Calculations on Zr-substituted wurtzite AlN (cation-site fraction 6.25%) with compensating cation vacancies (cation-site fraction 2.08%) ((0001) film, biaxial strain ε = -1%, one quasi-random cation arrangement in an Al$_{44}$Zr$_3$N$_{48}$ cell) with DFT-r2SCAN (remark: not checked against measurements) yield a longitudinal sound speed along c at open circuit of 10.37 km/s.

With DFT-HSE06, we obtain for wurtzite-structure GaN containing 4.17 at.% magnesium and 4.17 at.% titanium relative to total cations (cell and ions relaxed to zero stress, single Ga$_{44}$Mg$_2$Ti$_2$N$_{48}$ SQS cell) (remark: not checked against measurements) a longitudinal sound speed along c at open circuit of 8.06 km/s.

With DFT-HSE06, we obtain for w-AlN:Y with Y at 8.33% of cation sites, located in every other (0001) cation plane (unstrained Al$_{44}$Y$_4$N$_{48}$ supercell) a longitudinal sound speed along c at open circuit of 10.22 km/s.

Calculations on wurtzite ZnO with Mg on 33.3% of the cation sites ((0001) film at 0% biaxial strain, one quasi-random Zn32Mg16O48 cell) with r2SCAN+rVV10 (remark: not checked against measurements) yield a longitudinal sound speed along c at open circuit of 6.86 km/s.